First-principles data

ωB97M-V//ωB97X-D3(BJ) gives CoI(CO)2⁺ → CoI(CO)⁺ + CO (gas phase) (remark: not checked against measurements; a ground state's spin is unsure) a dissociation energy at 0 K of 0.91 eV.
ωB97M-V//ωB97X-D3(BJ) predicts that the gas-phase dissociation SiMe2(OMe)2⁺ → SiMe2(OMe) + OCH3⁺ (rearranged) (remark: not checked against measurements) has a dissociation energy at 0 K of 3.12 eV.
ωB97M-V//ωB97X-D3(BJ) gives the reaction AsH2Br⁺(g) → AsHBr(g) + H⁺(g) (remark: not checked against measurements) a dissociation energy at 0 K of 6.72 eV.
ωB97M-V//ωB97X-D3(BJ) predicts that loss of H⁻ from gaseous MoH3⁻ to give MoH2 (remark: not checked against measurements) has a dissociation energy at 0 K of 2.85 eV.
ωB97M-V//ωB97X-D3(BJ) gives loss of F⁻ from gaseous CoF2⁻ to give CoF (remark: not checked against measurements; a ground state's spin is unsure; spin-contaminated) a dissociation energy at 0 K of 3.86 eV.
ωB97M-V//ωB97X-D3(BJ) gives loss of O⁻ from gaseous RuOI2⁻ to give RuI2 (remark: not checked against measurements; unsure, as CCSD(T) disagrees) a dissociation energy at 0 K of 6.02 eV.
ωB97M-V//ωB97X-D3(BJ) gives the gas-phase fragmentation reaction [SnH3(OH)]⁺ → [OH]⁺ + SnH3 (remark: not checked against measurements) a dissociation energy at 0 K of 6.56 eV.
ωB97M-V//ωB97X-D3(BJ) predicts that the gas-phase dissociation InMe2(SMe)⁻ → InMe(SMe)⁻ + CH3 (remark: not checked against measurements) has a dissociation energy at 0 K of 1.39 eV.
ωB97M-V//ωB97X-D3(BJ) predicts that the splitting of a free, rearranged RuO2H⁺ ion into neutral RuO2 and a singly charged hydrogen cation (remark: not checked against measurements; unsure, as CCSD(T) disagrees) has a dissociation energy at 0 K of 7.22 eV.
ωB97M-V//ωB97X-D3(BJ) predicts that the gas-phase dissociation WOF4(AsH3)⁻ → WF4(AsH3)⁻ (as loosely held pieces) + O (remark: not checked against measurements; far from the other functionals) has a dissociation energy at 0 K of 7.27 eV.
ωB97M-V//ωB97X-D3(BJ) gives the gas-phase dissociation SiI(NMe2)3⁺ → Si(NMe2)3 + I⁺ (remark: not checked against measurements) a dissociation energy at 0 K of 6.26 eV.
ωB97M-V//ωB97X-D3(BJ) predicts that the gas-phase dissociation LaCl2(SMe)⁺ (rearranged) → LaCl2⁺ + SMe (remark: not checked against measurements) has a dissociation energy at 0 K of 1.34 eV.